DFT results

- greenockite (CdS), (10-10) surface, thickness t = 7.3 Å: revPBE (remark: doubtful: it includes the strain energy of another functional's geometry) surface formation energy 0.3 J/m^2
- LuS(10-10) surface (P63/mmc), thickness t = 18.8 Å: BLYP (remark: doubtful: it includes the strain energy of another functional's geometry) surface formation energy 0.6 J/m^2